r2SCAN meta-GGA predicts that Au$_{5}$Ag (10$\bar{1}$0) [P$\bar{6}$2m] (17.2 Å thick film) has a surface energy of 1.1 J/m2.

r2SCAN meta-GGA gives Ir$_{8}$Ni (110) [I4/mmm] (11.4 Å thick film) a mean distance to the nearest neighbour of 2.629 Å, a distance between the film's outermost nuclei of 9.370 Å and a shortest distance between two atoms of 2.597 Å.

TASK gives $\mathrm{Al_{Si}}$ in strontium calcium orthosilicate [P2$_{1}$/m] (sublattice concentration 1/4) a net spin moment of the cell of 1 μB and a largest spin moment on one atom of 0.625 μB.

r2SCAN meta-GGA gives $\mathrm{V_{Sb}}^{0}$ (site 1 of 4) in Al$_{3}$PSb$_{2}$ [Pm] (periodic cell with 48 atoms) a mean outward shift of the defect site's first shell of neighbours of -0.408 Å and a largest shift of a host atom of 0.593 Å.

HISS gives the (11-20) surface of CoCuO3 [R-3] (4.8 Å film) a largest spin moment on one atom of 1.890 μB.

r2SCAN meta-GGA predicts that C substituting for N (site 1 of 6) in Ga2B5N6P [R3m] (16.7% C) has a density of states within about 0.4 eV of the Fermi level of 0.112 states/eV per atom.

DFT-LDA gives Zr substituting for In in AgCd2InSe4 [I-42m] (1 in 4) (remark: doubtful) a net spin moment of the cell of 0.180 μB and a largest spin moment on one atom of 0.145 μB.

HSE06 hybrid DFT predicts that a neutral Au-on-Bi antisite in AuAgBiSe3 [P21/m] (24-atom cell) has a density of states within about 0.4 eV of the Fermi level of 0.382 states/eV per atom.

DFT (PBEsol) predicts that Ti$_{4}$MoBi (110) [C2/m] (12.9 Å thick film) has a surface energy of 1.7 J/m2.

optB88-vdW gives Sr$_{3}$Cu$_{4}$Al$_{2}$ (110) [C2/m] (12.0 Å thick film) (remark: doubtful: it includes the strain energy of another functional's geometry) a surface energy of 1.1 J/m2.

r2SCAN-L gives $\mathrm{Ca_{i}}^{0}$ in Ca$_{3}$LaAu$_{4}$ [Im$\bar{3}$m] (32-atom host supercell, chemical potentials taken from the elemental phases) (remark: doubtful: it includes the strain energy of another functional's geometry) a formation energy of 2.9 eV.

HSE12s predicts that RaPbTeO$_{6}$ (11$\bar{2}$0) [P312] (5.5 Å thick film) has a calculated smallest direct gap of 3.647 eV.

HSE06 hybrid DFT predicts that Sc$_{2}$IrO$_{6}$ (001) [P4$_{2}$/mnm] (9.3 Å thick film) has a calculated band gap of 0.0 eV.

DFT (PBEsol) predicts that Ag$_{7}$Al$_{3}$ [Pmm2] has a volume of 16 Å³/atom.

rVV10 gives Mo4S5Te3 [Pm] a calculated widest gap near the Fermi level of 0.536 eV and a calculated gap between filled and empty levels of 0.536 eV.

r2SCAN+rVV10 gives the (110) surface of TiMnIrZn [F-43m] (6.3 Å film) (remark: doubtful) a surface energy of 2.2 J/m2.

DFT-LDA gives tungsten diarsenide (110) [Cmc2$_{1}$] (12.6 Å thick film) a density of states within about 0.2 eV of the Fermi level of 0.441 states/eV per atom.

TASK gives $\mathrm{Ti_{V}}$ (site 2 of 2) in HfV$_{2}$MoO$_{10}$ [Pmn2$_{1}$] (sublattice concentration 1/4) a largest spin moment on one atom of 0.165 μB.

HSE06 hybrid DFT gives $\mathrm{V_{S}}^{0}$ (site 3 of 3) in Zn$_{6}$S$_{5}$Te [C2] (periodic cell with 36 atoms) a calculated widest gap near the Fermi level of 2.774 eV and a calculated gap between filled and empty levels of 2.774 eV.

DFT (PBEsol) predicts that $\mathrm{V_{O}}^{0}$ in antiperovskite rubidium auride oxide [Pm$\bar{3}$m] (periodic cell with 40 atoms) (remark: doubtful) has a net spin moment of the cell of 0.157 μB and a largest spin moment on one atom of 0.004 μB.

MACE-MPA-0 (machine-learned potential) predicts that BaCuMnSe$_{3}$ [Cmcm] has a lowest optical phonon at the zone centre (negative if imaginary) of 26.15 cm⁻¹.

r2SCAN meta-GGA gives P substituting for Al in Sr2AlNbO6 [Fm-3m] (1 in 4) a lattice constant a of 7.760 Å, a mean distance from the doped site to its 6 nearest neighbours of 1.741 Å and a change in volume per atom of -1.046 %.

HSE06 hybrid DFT gives $\mathrm{W_{Ta}}^{0}$ in TaNbW$_{6}$ [Cmmm] (periodic cell with 32 atoms) a density of states within about 0.4 eV of the Fermi level of 0.326 states/eV per atom.

SOGGA predicts that $\mathrm{In_{Cu}}^{0}$ in IrCuIn$_{4}$ [P4/mmm] (24-atom host supercell, chemical potentials taken from the elemental phases) (remark: doubtful: it includes the strain energy of another functional's geometry) has a formation energy of 0.3 eV.